{"formula": "GaAs(110) with Ga-OH and As-H surface groups, one on each top Ga and As atom", "case": "reaction O-H* + Si2Cl6 → O-Si(SiCl3)Cl2* + HCl (first ligand exchange; SiCl3 = trichlorosilyl), surface supercell of 1.35 nm²", "xc": "rev-vdW-DF2//r²SCAN+rVV10", "remark": "not checked against measurements", "adsorption energy before reaction (negative if bound) [eV]": -0.72, "reaction energy (from the separated reactants to the separated products) [eV]": -0.79, "reaction energy (from the separated reactants to the adsorbed products, before desorption) [eV]": -1.01, "desorption energy of the gaseous product [eV]": 0.21}
{"formula": "H-terminated Si0.5Ge0.5(100)-(2×1) with one H per dimer atom", "case": "etch step (*Ge)2(*SiH)Ge• + CH3Cl(g) → (*Ge)2(*SiH)GeCl + CH3(g) (the dangling bond taking Cl from CH3Cl), in-plane cell area of 1.22 nm²", "xc": "HSE06-D3(BJ)//r²SCAN+rVV10 with a ωB97M-V cluster correction", "remark": "not checked against measurements; one random arrangement of the alloy", "adsorption energy before reaction (negative if bound) [eV]": -0.28, "reaction energy (from the separated reactants to the separated products) [eV]": -0.01, "reaction energy (from the separated reactants to the adsorbed products, before desorption) [eV]": -0.06, "desorption energy of the gaseous product [eV]": 0.05}
{"formula": "Ge", "case": "P(Ge)–P(Ge) complex, total spin moment of 0 μB in the +2 charge state and 1 μB in the +1 charge state", "xc": "DD-r²SCAN", "remark": "the pair isn't bound at some charges", "mass-weighted displacement ΔQ between the charge states (+2/+1) [amu^½ Å]": 3.61, "largest displacement of an atom between the charge states (+2/+1) [Å]": 0.21}
{"formula": "substitutional P on the Si site with added H near the Si3N4/Si(001) interface", "case": "distance from interface 1 into the Si: 9.3 Å", "xc": "r²SCAN", "remark": "one site in one model; not checked against measurements", "binding energy (positive if bound) relative to interstitial H 8.5 Å into the Si (Fermi level at the VBM of Si) [eV]": -0.45}
{"formula": "oxygen interstitial near the heterointerface of an amorphous Al2O3 film on amorphous InGaZn4O7", "case": "0.1 Å deep in the amorphous Al2O3 measured from interface #1, number of bonds: 2 to O for charge +2 e, 2 to Al and 3 to Zn for charge -2 e", "xc": "HSE06", "remark": "one site in one model; includes a wider rearrangement of the stack; the defect moves or rebonds away from this site; not converged with the cell's size; this method missed its lab check", "transition level above valence band of amorphous InGaZn4O7 (0/-2) [eV]": 1.32, "transition level below conduction band of amorphous InGaZn4O7 (0/-2) [eV]": 1.15, "transition level above valence band of amorphous Al2O3 (0/-2) [eV]": 1.18, "transition level below conduction band of amorphous Al2O3 (0/-2) [eV]": 4.26}
{"formula": "InN (P63mc) with Ge on 1.39% of the In sites (4.5×10²⁰ cm⁻³)", "case": "periodic array of neutral dopants, at the undoped r2SCAN lattice, site symmetry 3m", "xc": "r²SCAN", "remark": "not checked against measurements", "mean nearest-neighbor distance of Ge [Å]": 1.919, "shortest nearest-neighbor distance of Ge [Å]": 1.917, "longest nearest-neighbor distance of Ge [Å]": 1.919, "displacement of Ge from the lattice site [Å]": 0.01, "mean nearest-neighbor distance of the replaced atom in the undoped host [Å]": 2.163}
{"formula": "polar o-phase ZrO2 (Pca21, No. 29) with anion-site fractions of 1.56% N and 1.56% Cl", "case": "zero stress, Zr32O62NCl supercell, homogeneous switching via Pbcm with O atoms crossing the cation planes", "xc": "r²SCAN+rVV10", "volume per cation site (at the transition state) [Å³]": 33.51, "calculated band gap (at the transition state) [eV]": 4.08}
{"formula": "cubic Al3GaP4", "sg": "P-43m", "case": "point defect Mo(Ga), alloy with an ordered atomic arrangement", "xc": "r²SCAN", "remark": "this charge state isn't settled", "distance from the Mo atom to its nearest neighbour, P (charge 0) [Å]": 2.43, "displacement of the Mo atom from the lattice site (charge 0) [Å]": 0.07}
{"formula": "reaction TaCp(CO)3* → TaCp(CO)2* + CO* on N-terminated ε-TaN(10-11)", "xc": "r²SCAN+rVV10//rev-vdW-DF2", "remark": "this method puts whole depositions too far uphill; a pose with a barely broken bond is lower", "reaction energy (each species adsorbed separately) [eV]": -0.30}
{"formula": "Cl on O's site in amorphous Ga-Zn oxide (Ga:Zn = 2:1)", "case": "at an O site originally bonded to Ga at 1.84 Å, Ga at 1.86 Å, Ga at 1.87 Å", "xc": "r²SCAN", "remark": "a learned potential made the glass; not checked against measurements; one site in one model", "Fermi level, counted upwards from the conduction band minimum, at which the ion takes two electrons and parts into a neutral O vacancy and a distant ion (charge +1) [eV]": -0.30}
{"formula": "diamond (C)", "case": "C(i)–Al(C) complex, charge 0, spin 1/2, about C1 symmetry, nucleus: C with 4 C at 1.50 to 1.56 Å, 2.18 Å from the atom with the most spin", "xc": "PBEsol on HSE06 geometries", "isotropic ¹³C hyperfine coupling a [MHz]": 43.3, "axial ¹³C hyperfine coupling b (A∥ = a + 2b) [MHz]": 4.01, "net spin on the atom (in its Voronoi cell) [electrons]": 0.035}
{"formula": "a-In–Ga–Zn–O with cation ratio In:Ga:Zn = 4:2:3", "case": "O atom (neighbours In at 2.05 Å (which has 5 O), In at 2.06 Å (5 O), In at 2.14 Å (5 O); 2.54 Å from the defect) at an O vacancy with one H 3.5 Å away (charge -1; as H on metal; the missing O was bonded to 3 In and 1 Zn; the metals nearest to the vacant site are In at 1.9 Å, In at 2.2 Å, In at 2.2 Å, In at 2.4 Å and Zn at 2.9 Å)", "xc": "r²SCAN ΔSCF", "remark": "not checked against measurements; a learned potential made the glass; it may ionize in a larger cell; metals trap two of the electrons, and in HSE06 such forms are almost never as stable as charge +1; without the cell's charged background, about 0.2 eV higher per unit of positive charge", "core-level O 1s binding-energy shift (relative to its element's mean in the defect-free film) [eV]": -1.69}
{"formula": "reaction Mo(C6H6)* → Mo(cyclo[CCHCHCHCHCH])* + H* on Mo/Si-terminated tetragonal MoSi2(110)", "xc": "RPBE//rev-vdW-DF2", "activation barrier from the adsorbed reactant [eV]": 1.29}
{"formula": "gas-phase ion-pair formation e⁻ + Sc(NMe2)2(OH) → Sc(NMe2)(OH)⁺ + NMe2⁻ + e⁻", "xc": "PBE0-D3(BJ)//ωB97X-D3(BJ)", "remark": "not checked against measurements", "thermochemical threshold energy at 0 K [eV]": 8.73}
{"formula": "adsorbate-free InAs(110)", "case": "reaction H2 → H* + H* (dissociative adsorption), surface supercell of 1.57 nm²", "xc": "rev-vdW-DF2//r²SCAN+rVV10", "remark": "not checked against measurements", "adsorption energy before reaction (negative if bound) [eV]": -0.06, "reaction energy (from the separated reactants to the product) [eV]": 0.53, "reaction energy (from the separated reactants to the product, at the best site found) [eV]": 0.21}
{"formula": "amorphous In-Ga-Zn oxide (In:Ga:Zn = 1:4:1)", "case": "O atom (bonded to 1 In and 2 Ga; 3.18 Å from the defect) at interstitial H (charge +1; as a hydroxyl; nearest metals Ga at 2.5 Å, Ga at 2.6 Å, Ga at 2.6 Å, Ga at 3.1 Å and Ga at 3.2 Å)", "xc": "r²SCAN", "remark": "not checked against measurements; a learned potential made the glass; without the cell's charged background, about 0.2 eV higher per unit of positive charge; with the core hole its sign may differ", "initial-state O 1s binding-energy shift (relative to its element's mean in the defect-free film) [eV]": -0.46, "initial-state O 1s binding-energy shift (relative to the same atom without the defect) [eV]": 0.04}